First-principles data

amorphous InGaZnO4 of low density (4.75 g/cm³), O atom (bonded to 2 In, 1 Ga and 1 Zn; 2.95 Å from the defect) at an O vacancy holding one H (charge +1; as H on metal; the missing O was bonded to 2 In and 1 Ga; nearest metals Ga at 1.9 Å, In at 2.1 Å, In at 2.5 Å, Ga at 3.3 Å and In at 3.7 Å) / r²SCAN (remark: not checked against measurements; a learned potential made the glass; without the cell's charged background, about 0.2 eV higher per unit of positive charge; with the core hole its sign may differ) / ΔE_B(O 1s, initial state) with respect to the pristine-film O average 0.77 eV / initial-state ΔBE(O 1s) vs. the same atom without the defect 0.33 eV
loss of one H atom from adsorbed NH3 to the Mo(321) surface, leaving NH2* and H*, at a carbon precoverage of 9.0 atoms per nm², 1.11 nm² surface supercell / optB88-vdW//rev-vdW-DF2 (remark: the same calculation in rev-vdW-DF2 missed its lab check on clean surfaces' barriers; the surface itself rearranges; the layer rearranges into a higher form than its reference, and a lower one may exist; the search may have missed a lower arrangement of the layer; may include a further rebuilding of the surface) / E_a,rev (from separately adsorbed products) 1.53 eV
IrAl3 (P6_3/mmc), point defect Ir_Al, Wyckoff multiplicity 4, site symmetry 3m. / r²SCAN (remark: the crystal distorts easily, so it may depend on the cell) / defect relaxation volume (144-site supercell) 0.3 Å³
alpha-quartz silica (P3_221), C_O-Sn_Si associate, charge -1, spin 1/2, about C1 symmetry, nucleus: O with 2 Si at 1.60 to 1.64 Å, 2.81 Å from the atom with the most spin / HSE06 / ¹⁷O A-tensor eigenvalue of smallest magnitude -3.12 MHz / principal component of A(¹⁷O) with the second-largest magnitude -3.30 MHz / ¹⁷O A-tensor eigenvalue of largest magnitude -19.6 MHz / core spin-polarisation contribution to A_iso(¹⁷O) 4.21 MHz
clean Ru(0001) surface, reaction [C4H10O3P]H* + HfCl4 → [C4H10O3P]HfCl3* + HCl at a full inhibitor layer of butylphosphonic acid (bound by BuPO3H2 → PC4H10O3* + ½ H2; 5.7 per nm²), less one molecule per cell,, 1.57 nm² surface unit cell / optB88-vdW//r2SCAN+rVV10 (remark: not checked against measurements; the reference layer relaxed to a lower form; the top may be a constrained point on the way into the layer) / transition-state energy referenced to the reactants at infinite separation 1.45 eV
unpassivated a-HfO2 slab without adsorbates, reaction aniline → NHPh* + H* (by N-H scission), 1.19 nm² surface unit cell / rev-vdW-DF2//r2SCAN+rVV10 (remark: r2SCAN+rVV10 missed its lab check on barriers; one patch of a glass that a learned potential made) / energy barrier with respect to the adsorbed state 0.52 eV / transition-state energy referenced to the reactants at infinite separation -1.33 eV
H-terminated Si0.5Ge0.5(100)-(2×1) with one H per dimer atom, reaction Si-H* + Hf(NMe2)4 → Si-Hf(NMe2)3* + HNMe2 (ligand exchange on a hydrogen-ended surface), surface cell area 1.22 nm² / RPBE//r2SCAN+rVV10 (remark: not checked against measurements; one random arrangement of the alloy) / adsorption energy of the reactant before it reacts (negative values mean binding) 0.53 eV / net reaction energy including product desorption, from separated reactants to separated products 0.66 eV / E_rxn with the gaseous product still adsorbed, relative to the separated reactants 1.21 eV / energy cost of desorbing the gaseous product from the surface -0.56 eV
Si(100)-(2×1), with one Cl on each dimer atom, I atom (in HfI3; bonded to Hf; one of 3 alike) of reacted HfI4 (split into ClHfI3 (with Cl from the slab, with no bond to the surface) and I (on Si)), coverage 0.85 per nm² / r2SCAN ΔSCF on r2SCAN+rVV10 geometries (remark: its lab check passed, but had no case like this; other products may be lower) / I 3d5/2 XPS peak position on a binding-energy scale zeroed at the adsorbate-free surface's vacuum level and calibrated with one measured line 625.40 eV
AlSb (aluminum antimonide), point defect Co_Al / r2SCAN+rVV10 with HSE06 band edges (remark: spin-orbit coupling matters here, and is left out; less sure for a partly filled d or f shell; this method missed its lab check) / (0/−) level relative to the valence band maximum 0.22 eV / (0/−) level's depth below the conduction band minimum 1.54 eV
Ag diffusion in bulk fcc Cu / RPBE (remark: the same calculation in r2SCAN missed its lab check) / total activation energy for diffusion 1.56 eV
wurtzite ZnO alloyed with Be at 25% of the cation sites, (0001)-oriented film at +1% biaxial strain, single Zn36Be12O48 special quasirandom structure / GGA-PBEsol (remark: the same calculation in HSE06 missed its lab check) / calculated E_gap (counting any defect levels) 1.56 eV
wurtzite GaN (P63mc), Mn on Ga's site, net spin 3 μB at charge +1 and 4 μB at charge 0 / DD-r2SCAN / mass-weighted displacement ΔQ between charge states +1 and 0 1.30 amu^½ Å / maximum displacement of any atom between the q = +1 and q = 0 geometries 0.13 angstrom